Formula  Case  Method  Remark  Passivation reaction energy (negative if exothermic) exchanging atoms with rhombohedral Sb and Si (Fermi level at mid-gap of Si0.75Ge0.25) [eV]
Si dangling bond (backed by three O) with Sb in place of the Si near the interface of SiO2 on Si0.75Ge0.25(001) strained to Si  3.6 Å from interface 2 on the amorphous SiO2 side  HISS  one site in one model; not checked against measurements  1.64